Simulation summary

The complex formed by substitutional Zr on the Si site and substitutional S on the O site in alpha-quartz silicon dioxide (charge +3, C1 symmetry, local vibrational mode: the only one, mainly a stretch of O-S, in a phonon gap) was studied in PBEsol at r²SCAN's lattice (remark: its lab check passed, but had no case like this; may lie within the host's longitudinal optical band), where its mode frequency (harmonic) equals 867 cm^-1.
The band of the bend of SiH bonded to three Rh (2 modes per cell) at the reacting site after the step SiH2Cl* → SiH2* + Cl* (earlier: SiH2Cl2 dissociates at its bond to Cl) on pristine Rh(111) (1.0 nm² per periodic cell) was studied in r²SCAN+rVV10 (remark: such values missed their lab check in r2SCAN+rVV10; the product may have lower forms), where its harmonic band position averaged over modes with intensities as weights equals 499 cm^-1 and its ν̃_harm with H replaced by ²H equals 363 cm^-1.
Within r²SCAN+rVV10, a loss peak (mostly the S-H stretch of hydrogen-bonded SH2 bonded to Zn; the higher in wavenumber of 2 such) in the infrared difference spectrum (after less before, reacting groups only, field normal to the surface, 20 cm-1 line width) of the step S-H* + MoO2Cl2 → S-MoO2Cl* + HCl on zincblende ZnS(110) surface with one H2S adsorbed per surface Zn atom and 1/3 of the molecules dissociated to SH + H (1.2 nm² per periodic cell) (remark: the product may have lower forms) is found to have a harmonic normal-mode frequency of 2246 cm^-1.
The band of the skeletal bend at C bonded to three C and Ru (the higher in wavenumber of 2 such; one mode per cell) at the reacting site after the step N-H* + Ru(EtCp)(dmpd) → N-Ru(EtCp)* + Hdmpd (dmpd = 2,4-dimethylpentadienyl) on β-Si3N4(0001) covered with NH2 (6.0 nm⁻²) and NH (6.0 nm⁻²) (1.5 nm² per periodic cell) was studied in GGA-PBEsol (remark: such values missed their lab check in r2SCAN+rVV10; the product may have lower forms), where its harmonic normal-mode frequency equals 622 cm^-1.
Within r²SCAN+rVV10, the band of the torsion of CH3 bonded to N (mixed with the skeletal bend at Ti bonded to three Ir and three N; 5 modes per cell) at the reacting site after the step Ti(NMe2)4 → Ti(NMe2)3* + NMe2* on bare Ir(111) (1.0 nm² cell) (remark: such values missed their lab check in r2SCAN+rVV10; the product may have lower forms) is found to have a harmonic band position averaged over modes with intensities as weights of 335 cm^-1 and a ν̃_harm with H replaced by ²H of 293 cm^-1.
The complex formed by substitutional N on the O site and substitutional Hf on the La site in hexagonal lanthana (P-3m1, No. 164) (charge 0, at a 4-fold site of O, C3v symmetry, local vibrational mode: the highest of 3, mainly a stretch of Hf-N) was studied in PBEsol at r²SCAN's lattice (remark: its lab check passed, but had no case like this), where its mode frequency (harmonic) equals 739 cm^-1.
The band of the C-C stretch of CH bonded to two C (mixed with the bend of CH bonded to Al and two C; bend of CH bonded to two C and Ru; the 4th highest in wavenumber of 4 such; one mode per cell) at the reacting site after the step RuCp2 → Ru(C5H5)* + C5H5* on pristine Al(111) (1.1 nm² per periodic cell) was studied in GGA-PBEsol (remark: such values missed their lab check in r2SCAN+rVV10; the product may have lower forms), where its harmonic normal-mode frequency equals 996 cm^-1.
Within PBEsol at r²SCAN's lattice, the complex formed by O in an interstitial position and substitutional Sc on the Si site in 4H-silicon carbide (P63mc, No. 186) (4H polytype, charge 0, Cs symmetry, local vibrational mode: the highest of 2, mainly a stretch of C-O) is found to have a mode frequency (harmonic) of 1212 cm^-1.
Within rev-vdW-DF2, the band of the antisymmetric C-H stretch of CH2 bonded to C and Si (mixed with the antisymmetric C-H stretch of CH3 bonded to C; one mode per cell) at the reacting site after the step O-H* + Si(nPr)Cl3 → O-Si(nPr)Cl2* + HCl on hydroxyl-covered (0001) face of alpha-Al2O3 with 15.3 bridged OH groups/nm² (1.4 nm² per periodic cell) (remark: such values missed their lab check in r2SCAN+rVV10; the product may have lower forms) is found to have a harmonic normal-mode frequency of 2993 cm^-1.
Within GGA-PBEsol, the band of the Al-O stretch of OH bonded to Al (mixed with the bend of OH bonded to Al; 3 modes per cell) at the reacting site before the step O-H* + SiMe3(NMe2) → O-SiMe3* + HNMe2 on AlN(10-10) with OH and H coadsorbed one per site on all first-layer Al and N atoms respectively (0.9 nm² per periodic cell) is found to have a harmonic band position averaged over modes with intensities as weights of 760 cm^-1.
Within rev-vdW-DF2, the band of the twist of SiH2 bonded to Ge and Si (mixed with the rock of SiH3 bonded to Si; one mode per cell) at the reacting site after the step Si2H6(g) → Si2H5* + H* (at two bonded surface atoms (bare Si and bare Ge)) on otherwise H-covered Si(110) (1.3 nm² cell) (remark: the product may have lower forms) is found to have a harmonic normal-mode frequency of 675 cm^-1.
Within HSE06 at r²SCAN's lattice, O on As's site in zinc-blende AlAs (F-43m) (charge +1, C3v symmetry, local vibrational mode: the 3rd highest of 5, mostly of atoms other than the defect's O, degenerate, in a phonon gap) (remark: its lab check passed, but had no case like this; the structure may be metastable in r2SCAN) is found to have a harmonic vibrational frequency (64-site supercell, single k-point) of 314 cm^-1.
The band of the In-O stretch of OH bonded to Al and In (mixed with the bend of OH bonded to Al and In; the lower in wavenumber of 2 such; one mode per cell) at the reacting site before the step O-H* + O-AlMe2* → (O)2AlMe* + CH4 (earlier: AlMe3 monomer binds at O-H and loses Me as CH4) on a-InGaZnO4 surface at a coverage of 6.9 OH/nm² (1.2 nm² per periodic cell) was studied in r²SCAN+rVV10 (remark: such values missed their lab check in r2SCAN+rVV10; one small patch, and a learned potential made the glass; noisy force constants; less sure, as it couples to atoms that were held), where its harmonic normal-mode frequency equals 361 cm^-1.
The band of the rock of NH2 bonded to Mo and N (mixed with the twist of NH2 bonded to Mo and N; bend of NH bonded to two Mo and N; one mode per cell) at the reacting site after the step N2H4 → NHNH2* + H* (N2H4 dissociates at a bond to H) on pristine Mo(110) (1.1 nm² per periodic cell) was studied in rev-vdW-DF2 (remark: such values missed their lab check in r2SCAN+rVV10; the product may have lower forms), where its harmonic normal-mode frequency equals 562 cm^-1.
The complex formed by substitutional Si on the Hf site and substitutional C on the O site in ferroelectric orthorhombic hafnia (charge -2, at a 4-fold site of O, C1 symmetry, local vibrational mode: the 2nd highest of 2) was studied in PBEsol at r²SCAN's lattice (remark: its lab check passed, but had no case like this; may lie within the host's longitudinal optical band), where its mode frequency (harmonic) equals 776 cm^-1.
The complex formed by substitutional Si on the In site and substitutional O on the P site in ZB indium(III) phosphide (charge 0, Cs symmetry, local vibrational mode: the highest of 8, mainly a stretch of Si-O) was studied in RPBE at r²SCAN's lattice, where its harmonic vibrational frequency (64-site supercell, single k-point) equals 827 cm^-1.
Within r²SCAN, the complex formed by H in an interstitial position and substitutional Ag on the Cd site in zinc blende cadmium telluride (charge 0, C3v symmetry, local vibrational mode: the highest of 2, mainly a stretch of Te-H) is found to have a mode frequency (harmonic) of 1746 cm^-1, a harmonic vibrational frequency (64-site supercell, single k-point) of 1754 cm^-1 and a wavenumber ν̃ in the harmonic approximation for ²H on the defect's H site of 1240 cm^-1.
The complex formed by a Si substitutional and an As substitutional in diamond-cubic germanium (Fd-3m, No. 227) (at the measured lattice, charge +1, C3v symmetry, local vibrational mode: the 2nd highest of 2, mainly a stretch of As-Si) was studied in RPBE, where its harmonic vibrational frequency (64-site supercell, single k-point) equals 354 cm^-1.
The complex formed by the Ga vacancy and substitutional Al on the Ga site in wurtzite gallium(III) nitride (P63mc, No. 186) (charge -1, C1 symmetry, local vibrational mode: the highest of 5, mainly a stretch of N-Al) was studied in HSE06 at r²SCAN's lattice, where its mode frequency (harmonic) equals 836 cm^-1.
Within RPBE, the complex formed by substitutional O on the S site and substitutional F on the S site in 2H-molybdenum disulphide (P63/mmc, No. 194) (2H polytype, at the measured lattice, charge -1, Cs symmetry, local vibrational mode: the highest of 4) is found to have a mode frequency (harmonic) of 509 cm^-1.
The band of the antisymmetric Mo-O stretch of O bonded to Mo and Ti (one mode per cell) at the reacting site after the step MoO2Cl* → MoO2* + Cl* (earlier: MoO2Cl2 dissociates at its bond to Cl) on bare anatase TiO2(101) (1.2 nm² cell) was studied in rev-vdW-DF2 (remark: such values missed their lab check in r2SCAN+rVV10; the product may have lower forms), where its harmonic normal-mode frequency equals 748 cm^-1.
The complex formed by H in an interstitial position and the O vacancy in quartz-type germania (charge -1, C2 symmetry, local vibrational mode: the highest of 4, mainly a stretch of O-H) was studied in r²SCAN (remark: the structure may be metastable in r2SCAN), where its mode frequency (harmonic) equals 3681 cm^-1, its wavenumber ν̃ in the harmonic approximation for ²H on the defect's H site equals 2677 cm^-1 and its harmonic frequency ω with an O atom 0.97 Å away from the defect's H labeled as ¹⁸O instead of ¹⁶O equals 3669 cm^-1.
The band of the symmetric Ru-C stretch of CH3 bonded to three Ru (one mode per cell) at the reacting site after the step AlMe2(OiPr) → AlMe(OiPr)* + Me* on pristine Ru(0001) (1.0 nm² per periodic cell) was studied in GGA-PBEsol (remark: such values missed their lab check in r2SCAN+rVV10; the product may have lower forms), where its harmonic normal-mode frequency equals 428 cm^-1.
The complex formed by substitutional Zn on the Ga site and substitutional Si on the Ga site in CuAu-I ordered In0.5Ga0.5As (P-4m2, No. 115) (In and Ga in alternate (001) planes (the real alloy is mostly random), charge 0, Cs symmetry, local vibrational mode: the 2nd highest of 3, mainly a stretch of As-Si) was studied in PBEsol at r²SCAN's lattice, where its harmonic vibrational frequency (64-site supercell, single k-point) equals 344 cm^-1.